Simulation summary

| crystal | space group | case | method | remark | calculated band gap [eV] |
|---|---|---|---|---|---|
| Cl1 Lu1 O4 Sb2 | P4/mmm, tetragonal | +2.4% equibiaxial strain in (100), other strain components zero | PBEsol | doubtful: two programs disagree under PBEsol | 0.78 |